Q: What does r²SCAN give for a (110)-oriented Au1 Ca2 Ga1 surface (P4/mmm) (10.1 Å film)?
A: The surface energy γ is 0.70 J/m2.

Task: estimate the PET-MAD-S 1.6 (machine-learned potential) result for a (10-10)-oriented Al1 In2 La6 surface (P-62m) (21.9 Å film).
Answer: surface energy γ 0.90 J/m2

Task: estimate the PBEsol result for the (001) surface of Cs2AgCl (Cmcm) (4.9 Å film).
Answer: surface energy γ 0.19 J/m2

Q: What does rMS-RPBEl give for the (110) surface of Hf2NbCN2 (I4mm) (9.0 Å film) (remark: doubtful: it includes the strain energy of another functional's geometry)?
A: The surface energy γ is 1.40 J/m2.

Task: estimate the PBEsol result for a (10-10)-oriented Ba1 Sb1 Tl1 surface (P6<sub>3</sub>mc) (4.2 Å film).
Answer: surface energy γ 0.66 J/m2

Q: What does r2SCAN+rVV10 give for a (110)-oriented Au1 Mg4 Pd5 surface (P4/mmm) (9.1 Å film)?
A: The surface energy γ is 1.38 J/m2.

Task: estimate the vdW-DF-cx result for a (001)-oriented As1 Rh1 Te1 surface (P2<sub>1</sub>3) (9.2 Å film) (remark: doubtful: it includes the strain energy of another functional's geometry).
Answer: surface energy γ 1.24 J/m2

Task: estimate the PET-MAD-S 1.6+D3(BJ) (machine-learned potential) result for the (11-20) surface of MgCdSTe (R3m) (8.6 Å film).
Answer: surface energy γ 0.43 J/m2

Q: What does PBEsol give for a (10-11)-oriented Co1 Cu2 Pt2 surface (R-3m) (4.6 Å film)?
A: The surface energy γ is 2.10 J/m2.

Q: What does PBEsol give for a (100)-oriented Ge2 Hf1 surface (Cmcm) (5.7 Å film) (remark: doubtful: the cell's symmetry or starting geometry may have kept it from a lower structure)?
A: The surface energy γ is 1.88 J/m2.

Task: estimate the r²SCAN result for a (11-20)-oriented Mg1 Pd2 Sr1 surface (R-3m) (9.0 Å film).
Answer: surface energy γ 0.92 J/m2

Task: estimate the MACE-MPA-0 (machine-learned potential) result for a (110)-oriented Al5 Co1 Ni2 Ru2 surface (P4mm) (6.2 Å film).
Answer: surface energy γ 1.92 J/m2

Task: estimate the HISS+SOC result for a (100)-oriented Cs1 H1 O1 surface (Pnma) (6.6 Å film) (remark: doubtful: it includes the strain energy of another functional's geometry).
Answer: surface energy γ 0.16 J/m2

Task: estimate the r²SCAN result for a (110)-oriented Ag1 Ba1 Pd1 Sr1 surface (F-43m) (8.1 Å film).
Answer: surface energy γ 0.51 J/m2

Task: estimate the PET-OMAD-S (machine-learned potential) result for a (110)-oriented Ga2 Ge1 Se1 surface (I-42d) (8.1 Å film).
Answer: surface energy γ 0.58 J/m2

Q: What does MACE-MPA-0 (machine-learned potential) give for a (100)-oriented Mo4 Zr1 surface (I4/m) (3.6 Å film)?
A: The surface energy γ is 2.39 J/m2.

Task: estimate the HSE06 result for a (110)-oriented Al4 Co1 Cu1 Ru2 surface (P4mm) (10.5 Å film) (remark: doubtful: it includes the strain energy of another functional's geometry).
Answer: surface energy γ 2.02 J/m2

In the lab, Al2 O3 (phase not stated) shows a mean surface energy of 0.9 J/m².
Task: estimate the HSE12s result for a (001)-oriented Al2 O3 surface (P2<sub>1</sub>/c) (7.5 Å film) (remark: doubtful: it includes the strain energy of another functional's geometry).
Answer: surface energy γ 1.27 J/m2

Q: What does r²SCAN give for a (100)-oriented Ag1 Al2 Cu1 Te4 surface (I-42m) (12.1 Å film)?
A: The surface energy γ is 0.78 J/m2.

Task: estimate the HSE06 result for a (100)-oriented Ta1 W3 surface (Immm) (9.5 Å film) (remark: doubtful: it includes the strain energy of another functional's geometry).
Answer: surface energy γ 4.31 J/m2

Q: What does HSE06 give for a (10-10)-oriented P2 Ru1 Sc6 surface (P-62m) (12.4 Å film) (remark: doubtful: it includes the strain energy of another functional's geometry)?
A: The surface energy γ is 0.84 J/m2.

Q: What does HSE03 give for a (010)-oriented As2 S1 Sc3 surface (Immm) (8.0 Å film) (remark: doubtful: it includes the strain energy of another functional's geometry)?
A: The surface energy γ is 0.67 J/m2.

Q: What does PBEsol+D3(BJ) give for a (100)-oriented Ba1 S1 Se2 surface (P-42<sub>1</sub>m) (3.5 Å film) (remark: doubtful: it includes the strain energy of another functional's geometry)?
A: The surface energy γ is 0.68 J/m2.

Q: What does mBEEF give for the (010) surface of MnBSi (P21/m) (5.7 Å film) (remark: doubtful: it includes the strain energy of another functional's geometry)?
A: The surface energy γ is 2.17 J/m2.

Q: What does LDA give for a (10-10)-oriented Cu3 Ni6 Sb1 Sn2 surface (P-3m1) (10.8 Å film) (remark: doubtful: it includes the strain energy of another functional's geometry)?
A: The surface energy γ is 1.65 J/m2.

Task: estimate the r2SCAN+rVV10 result for a (110)-oriented super-Cmcm InSb surface (13.0 Å film) (remark: doubtful: it includes the strain energy of another functional's geometry).
Answer: surface energy γ 0.76 J/m2

Task: estimate the PBEsol result for a (100)-oriented Co2 Ga2 Sr1 surface (P4/nmm) (4.2 Å film).
Answer: surface energy γ 0.93 J/m2

Q: What does MS-B86bl give for a (100)-oriented Ca1 Ni1 Rh1 Si2 surface (I-4m2) (5.9 Å film) (remark: doubtful: it includes the strain energy of another functional's geometry)?
A: The surface energy γ is 1.47 J/m2.

Task: estimate the HSE06 result for a (100)-oriented Cs1 Ga1 P1 surface (Immm) (5.8 Å film) (remark: doubtful: it includes the strain energy of another functional's geometry).
Answer: surface energy γ 0.66 J/m2

Task: estimate the HSE06 result for the (11-20) surface of CaPtAl2 (R3m) (4.3 Å film) (remark: doubtful: it includes the strain energy of another functional's geometry).
Answer: surface energy γ 1.17 J/m2

Task: estimate the PET-OMat-S (machine-learned potential) result for a (110)-oriented Hf1 Mg1 Zn1 Zr1 surface (P4mm) (6.5 Å film).
Answer: surface energy γ 1.36 J/m2

Q: What does optB86b-vdW give for a (100)-oriented In1 Te4 Y5 surface (I4/m) (9.6 Å film) (remark: doubtful: it includes the strain energy of another functional's geometry)?
A: The surface energy γ is 0.92 J/m2.